* zinc-blende SiGe, C_{Si}-H_{i}, an ordered alloy, charge 0, spin 1/2, about C3v symmetry, nucleus: Ge with 4 Si at 2.39 to 2.40 Å, 7.54 Å from the atom with the most spin, mean of 3 alike: r2SCAN on HSE06 geometries (remark: the isotropic part lacks core polarization) isotropic ⁷³Ge hyperfine constant -3.67 MHz, ⁷³Ge axial hyperfine parameter b (defined by A∥ = a + 2b) -0.32 MHz
* rutile germania, V_{Ge} defect, charge -2, spin 1, about Ci symmetry, nucleus: Ge with 6 O at 1.87 to 1.94 Å, 3.27 Å from the atom with the most spin, mean of 2 alike: hybrid DFT (HSE06) (remark: the isotropic part lacks core polarization) isotropic ⁷³Ge hyperfine constant 0.68 MHz, ⁷³Ge axial hyperfine parameter b (defined by A∥ = a + 2b) -0.04 MHz
* diamond-cubic Ge (space group Fd-3m), B on Ge's site next to a vacancy of Ge, at the measured lattice, charge 0, spin 1/2, about Cs symmetry, nucleus: Ge with 3 Ge at 2.45 to 2.47 Å, with the most spin: DD-PBE0 on HSE06 geometries (remark: sensitive to the k-mesh; rough, as it's sensitive to the k-mesh; the isotropic part lacks core polarization) isotropic ⁷³Ge hyperfine constant -154 MHz, ⁷³Ge axial hyperfine parameter b (defined by A∥ = a + 2b) -16.4 MHz